DFT results

monoclinic Mo₃VS₇Se [Cm], -3% [001] uniaxial strain, lateral dimensions fixed / rVV10 / density of states within about 0.4 eV of the Fermi energy: 0.354 states/eV per atom / E(ε) − E(0): 10.55 meV/atom / stress along the uniaxial loading direction (positive for tension): -6.202 GPa
VPdPt [Fmm2] / r²SCAN+SOC / density of states within about 0.4 eV of the Fermi energy: 0.732 states/eV per atom
orthorhombic IrTi₂WO₈ [Cmm2], ε_[001] = -0.75%, uniaxial / r2SCAN meta-GGA / density of states within about 0.4 eV of the Fermi energy: 0.202 states/eV per atom / E(ε) − E(0): 0.535 meV/atom / stress along the uniaxial loading direction (positive for tension): -1.976 GPa
NiCo2S4 [Fd-3m], -3% biaxial strain in the (001) plane, other dimensions held / DFT (PBEsol) / density of states within about 0.4 eV of the Fermi energy: 0.459 states/eV per atom / E(ε) − E(0): 29.58 meV/atom / mean biaxial stress (tension positive): -11.95 GPa
tetragonal Al₈Cu₄Np [I4/mmm], +4.5% (001) biaxial strain, out-of-plane dimension fixed / DFT (PBEsol) (remark: doubtful) / density of states within about 0.4 eV of the Fermi energy: 0.709 states/eV per atom / E(ε) − E(0): 46.84 meV/atom
SnMo3Se2Te6 [P3m1] / DFT-LDA / density of states within about 0.4 eV of the Fermi energy: 0.234 states/eV per atom
Pb3Fe2O4Cl2 [I4/mmm] / r²SCAN+rVV10 / density of states within about 0.4 eV of the Fermi energy: 0.254 states/eV per atom / spin polarization P close to the Fermi level: -78.52 % / largest on-site spin moment: 3.588 μ_B
monoclinic Zr₂HfBa₃As₆ [C2/m], lattice parameters set to Ba₃HfZr₂P₆ values / BEEF-vdW / density of states within about 0.4 eV of the Fermi energy: 0.213 states/eV per atom
cubic Cd₇Ir₃ [Im-3m], biaxially strained by -0.5% in the (111) plane / DFT (PBEsol) / density of states within about 0.4 eV of the Fermi energy: 0.501 states/eV per atom / E(ε) − E(0): 0.222 meV/atom / mean biaxial stress (tension positive): -0.379 GPa
monoclinic Co₈AgNiPt₂ [P2/m], ε_[010] = -1%, uniaxial / r2SCAN meta-GGA / density of states within about 0.4 eV of the Fermi energy: 0.715 states/eV per atom / spin polarization P close to the Fermi level: -63.33 % / largest on-site spin moment: 2.118 μ_B / E(ε) − E(0): 0.269 meV/atom / stress along the uniaxial loading direction (positive for tension): -0.663 GPa
orthorhombic FePdOTe [Pmmn], 90° spin spiral / optB86b-vdW / density of states within about 0.4 eV of the Fermi energy: 0.890 states/eV per atom / largest on-site spin moment: 2.913 μ_B / relative energy ΔE (FM start = 0): 130.5 meV per Fe atom
tetragonal Al₅NiRu₅Nb [I-4m2] / r2SCAN meta-GGA / density of states within about 0.4 eV of the Fermi energy: 0.424 states/eV per atom / GH: 118.7 GPa / Hill-averaged Young's modulus: 301.5 GPa / c11: 378.9 GPa / c12: 128.6 GPa / c13: 146.2 GPa
InPbBi [Pnma] / HSE06 hybrid DFT (remark: doubtful) / density of states within about 0.4 eV of the Fermi energy: 0.433 states/eV per atom
tetragonal Al₇MgCaSr [P-4m2] / DFT (PBEsol) / density of states within about 0.4 eV of the Fermi energy: 0.287 states/eV per atom
DyCuPb [P4/nmm] / HISS (remark: doubtful: the cells may be in different spin or electronic states, so their differences needn't come from the stated change) / density of states within about 0.4 eV of the Fermi energy: 0.420 states/eV per atom / spin polarization P close to the Fermi level: 17.34 % / largest on-site spin moment: 5.067 μ_B
monoclinic TiNb₂HfO₈ [P2/m] / SCAN / density of states within about 0.4 eV of the Fermi energy: 0.336 states/eV per atom / spin polarization P close to the Fermi level: 71.20 % / largest on-site spin moment: 0.654 μ_B
monoclinic NiRu₅Si₆ [C2/m], ε_[010] = +2%, uniaxial / SCAN+rVV10 / density of states within about 0.4 eV of the Fermi energy: 0.406 states/eV per atom
ZrB12 [Fm-3m], -1.2% biaxial strain in the (111) plane / r2SCAN meta-GGA / density of states within about 0.4 eV of the Fermi energy: 0.094 states/eV per atom / E(ε) − E(0): 4.654 meV/atom / mean biaxial stress (tension positive): -8.197 GPa
triclinic W₂Sc₂BC₂ [P1], +1.6% (001) biaxial strain, out-of-plane dimension fixed / HSE03 / density of states within about 0.4 eV of the Fermi energy: 0.363 states/eV per atom
tetragonal Rh₉CrV₂ [P4/mmm] / HSE06 hybrid DFT / density of states within about 0.4 eV of the Fermi energy: 0.629 states/eV per atom / spin polarization P close to the Fermi level: 8.00 % / largest on-site spin moment: 3.431 μ_B
orthorhombic ordered RhAl₁.₅In₁.₅ [Pmc2₁], P = 6 GPa / DFT-LDA / density of states within about 0.4 eV of the Fermi energy: 0.352 states/eV per atom
trigonal Ag₂LiPt₉ [P-3m1], +1.6% (0001) biaxial strain, out-of-plane dimension fixed / DFT (PBEsol) / density of states within about 0.4 eV of the Fermi energy: 0.827 states/eV per atom / E(ε) − E(0): 11.43 meV/atom / mean biaxial stress (tension positive): 7.602 GPa
orthorhombic Ga₂Cu₄AgLiS₈ [Amm2], P = 10 GPa / DFT (PBEsol) / density of states within about 0.4 eV of the Fermi energy: 0.541 states/eV per atom
Pd9AgBi2 [P4/mmm] / r²SCAN+SOC / density of states within about 0.4 eV of the Fermi energy: 0.617 states/eV per atom
monoclinic Mo₃TiSSe₇ [Cm] / mBEEF / density of states within about 0.4 eV of the Fermi energy: 0.327 states/eV per atom
rhombohedral Ti₅Sc₃N₈ [R-3m], ε_[1-100] = -1%, uniaxial / N12 / density of states within about 0.4 eV of the Fermi energy: 0.378 states/eV per atom
monoclinic SnHf₃O₂ [C2/m] / DFT-LDA / density of states within about 0.4 eV of the Fermi energy: 0.392 states/eV per atom
rhombohedral Ni₃CrTe₄ [R3m], ferromagnetic alignment / AM05 / density of states within about 0.4 eV of the Fermi energy: 0.763 states/eV per atom / spin polarization P close to the Fermi level: -12.74 % / largest on-site spin moment: 1.097 μ_B
Pt4AuNi5 [P4/mmm], no spin / DFT (PBEsol) / density of states within about 0.4 eV of the Fermi energy: 1.726 states/eV per atom / total energy minus that of the run with ferromagnetic starting moments: 22.76 meV per Ni atom
monoclinic CdAl₇Ir₂Ca₂ [P2/m], lattice parameters set to Ba₂Ir₂Al₇Cd values / DFT (PBEsol) / density of states within about 0.4 eV of the Fermi energy: 0.386 states/eV per atom
monoclinic Al₄Ru₆SiGe [C2/m], ε_[100] = +0.5%, uniaxial / r2SCAN meta-GGA / density of states within about 0.4 eV of the Fermi energy: 0.542 states/eV per atom / E(ε) − E(0): 0.318 meV/atom / stress along the uniaxial loading direction (positive for tension): 1.615 GPa
monoclinic NbV₂TiO₈ [P2/m], P = 7.5 GPa / DFT (PBEsol) / density of states within about 0.4 eV of the Fermi energy: 0.502 states/eV per atom / spin polarization P close to the Fermi level: 80.95 % / largest on-site spin moment: 1.193 μ_B